Task: estimate the r²SCAN+rVV10 result for Pca2₁ Hf0.5Zr0.5O2 with 6.25% Al on cation sites, compensated by vacancies on 1.56% of O sites ((001) film, ε_xx = ε_yy = +1%, single SQS cell (Hf15Zr15Al2O63)).
Answer: density (ρ) 7.867 g cm⁻³ and effective polar phonon frequency ω_eff 281 cm⁻¹

Task: estimate the GGA-PBEsol result for randomly distributed H interstitials in Ru-Al compound RuAl (space group Pm-3m) (c = 6.1/100 per lattice site).
Answer: D_calc 7.95 g cm⁻³ and relative volume difference from the pristine crystal with the same number of sites (uncertain by 0.5 percentage points or more) 1.5 %

Task: estimate the r²SCAN+rVV10 result for P42/nmc tetragonal Hf0.5Zr0.5O2, Tm on 18.8% of cation sites, compensating O vacancies on 4.69% of O sites (σ = 0, single SQS configuration, Hf13Zr13Tm6O61) (remark: nearer to cubic than to tetragonal).
Answer: density (ρ) 8.508 g cm⁻³ and effective polar phonon frequency ω_eff 237 cm⁻¹

Q: What does r²SCAN+rVV10 give for Y-doped monoclinic ZrO2 (P21/c) with 6.25% of cation sites doped, charge-compensating O vacancies on 1.56% of O sites and uncompensated O vacancies on a further 3.12% (σ = 0, single SQS configuration, Zr30Y2O61)?
A: The density (ρ) is 5.707 g cm⁻³ and the effective polar phonon frequency ω_eff is 350 cm⁻¹.

Task: estimate the r²SCAN+rVV10 result for wurtzite-structure Al0.67Sc0.33N with 16.7% of its cation sites occupied by Gd (σ = 0, single SQS configuration, Al24Sc16Gd8N48).
Answer: density (ρ) 4.497 g cm⁻³, effective polar-mode frequency perpendicular to the c-axis 546 cm⁻¹ and effective IR-active phonon frequency for E ∥ c 424 cm⁻¹

Q: What does r²SCAN+rVV10 give for monoclinic P21/c ZrO2 with 18.8% cation-site Al doping and 4.69% of O sites vacant for charge compensation (σ = 0, single SQS configuration, Zr26Al6O61)?
A: The density (ρ) is 5.401 g cm⁻³ and the effective polar phonon frequency ω_eff is 338 cm⁻¹.

Task: estimate the r²SCAN+rVV10 result for HfO2 in the tetragonal P42/nmc phase with 6.25% silicon substitution on the cation sublattice (epitaxial constraint: polar phase (001), biaxial strain 0%, orientation of lowest energy for this phase, 1 SQS, Hf30Si2O64) (remark: the tetragonal cell is distorted, and is tetragonal only on average).
Answer: density (ρ) 10.113 g cm⁻³ and effective polar phonon frequency ω_eff 258 cm⁻¹

Q: What does r²SCAN+rVV10 give for monoclinic P21/c Hf0.5Zr0.5O2 with 6.25% cation-site Sc doping and 1.56% of O sites vacant for charge compensation (epitaxial constraint: polar phase (001), biaxial strain -1%, orientation of lowest energy for this phase, 1 SQS, Hf15Zr15Sc2O63)?
A: The density (ρ) is 7.848 g cm⁻³ and the effective polar phonon frequency ω_eff is 360 cm⁻¹.

Q: What does r²SCAN+rVV10 give for monoclinic (P21/c) HfO2 with Mg on 3.12% of the cation sites and compensating vacancies on 1.56% of the O sites (clamped to the polar phase's (111) plane at 0% biaxial strain, in its own lowest orientation, one quasi-random Hf31MgO63 cell) (remark: the monoclinic phase is strongly distorted)?
A: The density (ρ) is 9.782 g cm⁻³ and the effective polar phonon frequency ω_eff is 267 cm⁻¹.

Task: estimate the GGA-PBEsol result for randomly distributed substitutional Cl on N sites in tungsten nitride (W2N) (space group I41/amd) (19% of N sites, equivalent to 6.2 per 100 total lattice sites) (remark: the lattice partly rebuilt itself on relaxing; a cell changed shape, which a film might not allow; not fully relaxed).
Answer: D_calc 16.7 g cm⁻³ and relative volume difference from the pristine crystal with the same number of sites (uncertain by 0.5 percentage points or more) 7.4 %

Task: estimate the r²SCAN+rVV10 result for monoclinic P21/c HfO2 with 6.25% cation-site Y doping and 1.56% of O sites vacant for charge compensation (epitaxial constraint: polar phase (001), biaxial strain +1%, orientation of lowest energy for this phase, 1 SQS, Hf30Y2O63).
Answer: density (ρ) 9.763 g cm⁻³ and effective polar phonon frequency ω_eff 333 cm⁻¹

Q: What does r²SCAN+rVV10 give for P42/nmc tetragonal ZrO2, Ga on 6.25% of cation sites, compensating O vacancies on 1.56% of O sites (epitaxial constraint: polar phase (111), biaxial strain -3%, orientation of lowest energy for this phase, 1 SQS, Zr30Ga2O63) (remark: the tetragonal cell is distorted, and is tetragonal only on average)?
A: The density (ρ) is 6.043 g cm⁻³ and the effective polar phonon frequency ω_eff is 258 cm⁻¹.